Formula; Space group; Functional; Result
Na4CuCl5; C2/m; r2SCAN meta-GGA; "density 2.47 g/cm³; energy above competing phases 35 meV/atom; cohesive energy 3.23 eV/atom"
cubic Ag24TaO32P7; I23; r²SCANh; "density 6.59 g/cm³; energy above competing phases 21 meV/atom"
AlGe2; I41/amd; r2SCAN meta-GGA; "density 4.06 g/cm³; energy above competing phases 126 meV/atom; cohesive energy 3.66 eV/atom; states at Fermi level 0.27 per eV per atom"
rhombohedral V2Al7BeMgCsO18; R3m; r2SCAN meta-GGA; "density 3.56 g/cm³; cohesive energy 6.09 eV/atom"